Calculations on a (100) film of WGeSi (about 8 Å thick, with Sn for the outermost Ge) with PBEsol yield a vacuum work function of 4.64 eV.